DFT results

Crystal & Space group & Method & Result \\
\hline
Li2Au4AlSn & R-3m & DFT-r2SCAN & Au 5d projected DOS at the Fermi level (states/eV per Au atom) 0.084; Al 3p projected DOS at the Fermi level (states/eV per Al atom) 0.40; Sn 5s projected DOS at the Fermi level (states/eV per Sn atom) 0.079; Sn 5p projected DOS at the Fermi level (states/eV per Sn atom) 0.53 \\
La2YPd4Ge3 & P-4m2 & DFT-r2SCAN & La 5d projected DOS at the Fermi level (states/eV per La atom) 1.01; La 4f projected DOS at the Fermi level (states/eV per La atom) 0.13; Y 4d projected DOS at the Fermi level (states/eV per Y atom) 0.81; Pd 4d projected DOS at the Fermi level (states/eV per Pd atom) 0.36; Ge 4s projected DOS at the Fermi level (states/eV per Ge atom) 0.040; Ge 4p projected DOS at the Fermi level (states/eV per Ge atom) 0.71 \\
Cu$_2$S$_4$Ta & P$\bar{4}$2m, no. 111 & r2SCAN+rVV10 & Cu 3d projected DOS at the Fermi level (states/eV per Cu atom) 0.47; Ta 5d projected DOS at the Fermi level (states/eV per Ta atom) 0.059; S 3p projected DOS at the Fermi level (states/eV per S atom) 0.49 \\
C15 CaIr$_2$ & Fd$\bar{3}$m, no. 227 & DFT-r2SCAN & Ca 3d projected DOS at the Fermi level (states/eV per Ca atom) 0.077; Ir 5d projected DOS at the Fermi level (states/eV per Ir atom) 0.81 \\
Fe4Co8Ga3Ge & R-3m & DFT-r2SCAN & Fe 3d projected DOS at the Fermi level (states/eV per Fe atom) 0.11; Co 3d projected DOS at the Fermi level (states/eV per Co atom) 0.28; Ga 4s projected DOS at the Fermi level (states/eV per Ga atom) 0.032; Ga 4p projected DOS at the Fermi level (states/eV per Ga atom) 0.20; Ge 4s projected DOS at the Fermi level (states/eV per Ge atom) 0.032; Ge 4p projected DOS at the Fermi level (states/eV per Ge atom) 0.20 \\
CrNi9In2 & P4/mmm & DFT-r2SCAN & Cr 3d projected DOS at the Fermi level (states/eV per Cr atom) 0.97; Ni 3d projected DOS at the Fermi level (states/eV per Ni atom) 0.98; In 5s projected DOS at the Fermi level (states/eV per In atom) 0.040; In 5p projected DOS at the Fermi level (states/eV per In atom) 0.12 \\
FeRhSi & P4/nmm, no. 129 & DFT-r2SCAN & Fe 3d projected DOS at the Fermi level (states/eV per Fe atom) 0.41; Rh 4d projected DOS at the Fermi level (states/eV per Rh atom) 0.23; Si 3p projected DOS at the Fermi level (states/eV per Si atom) 0.096 \\
MnRh$_5$Zn$_2$ & I4/mmm, no. 139 & DFT-r2SCAN & Mn 3d projected DOS at the Fermi level (states/eV per Mn atom) 0.66; Rh 4d projected DOS at the Fermi level (states/eV per Rh atom) 1.01; Zn 3d projected DOS at the Fermi level (states/eV per Zn atom) 0.022 \\
Ga$_2$La$_2$Ni$_3$ & Cmcm, no. 63 & DFT-r2SCAN & La 5d projected DOS at the Fermi level (states/eV per La atom) 0.71; La 4f projected DOS at the Fermi level (states/eV per La atom) 0.071; Ni 3d projected DOS at the Fermi level (states/eV per Ni atom) 0.52; Ga 4s projected DOS at the Fermi level (states/eV per Ga atom) 0.043; Ga 4p projected DOS at the Fermi level (states/eV per Ga atom) 0.37 \\
InPtSr & Pnma, no. 62 & DFT-r2SCAN & Sr 4d projected DOS at the Fermi level (states/eV per Sr atom) 0.36; Pt 5d projected DOS at the Fermi level (states/eV per Pt atom) 0.23; In 5s projected DOS at the Fermi level (states/eV per In atom) 0.059; In 5p projected DOS at the Fermi level (states/eV per In atom) 0.61 \\
HoNiSn & Pnma, no. 62 & DFT-r2SCAN & Ho 5d projected DOS at the Fermi level (states/eV per Ho atom) 0.55; Ni 3d projected DOS at the Fermi level (states/eV per Ni atom) 0.50; Sn 5s projected DOS at the Fermi level (states/eV per Sn atom) 0.021; Sn 5p projected DOS at the Fermi level (states/eV per Sn atom) 0.38 \\
AgMg$_2$Y$_3$ & P4/mmm, no. 123 & DFT-r2SCAN & Y 4d projected DOS at the Fermi level (states/eV per Y atom) 1.08; Ag 4d projected DOS at the Fermi level (states/eV per Ag atom) 0.058 \\
Co$_2$Ni$_2$Pt$_3$ & C2/m, no. 12 & DFT-r2SCAN & Co 3d projected DOS at the Fermi level (states/eV per Co atom) 0.87; Ni 3d projected DOS at the Fermi level (states/eV per Ni atom) 0.88; Pt 5d projected DOS at the Fermi level (states/eV per Pt atom) 0.60 \\
Ca$_2$Ir$_3$RuSi$_4$ & P$\bar{4}$m2, no. 115 & DFT-r2SCAN & Ca 3d projected DOS at the Fermi level (states/eV per Ca atom) 0.28; Ru 4d projected DOS at the Fermi level (states/eV per Ru atom) 0.46; Ir 5d projected DOS at the Fermi level (states/eV per Ir atom) 0.39; Si 3p projected DOS at the Fermi level (states/eV per Si atom) 0.33 \\
IrBi4 & R-3m & r2SCAN+rVV10 & Ir 5d projected DOS at the Fermi level (states/eV per Ir atom) 0.20; Bi 6s projected DOS at the Fermi level (states/eV per Bi atom) 0.014; Bi 6p projected DOS at the Fermi level (states/eV per Bi atom) 0.22 \\
Ir$_2$SrZn & R$\bar{3}$m, no. 166 & DFT-r2SCAN & Sr 4d projected DOS at the Fermi level (states/eV per Sr atom) 0.081; Ir 5d projected DOS at the Fermi level (states/eV per Ir atom) 1.27; Zn 3d projected DOS at the Fermi level (states/eV per Zn atom) 0.037 \\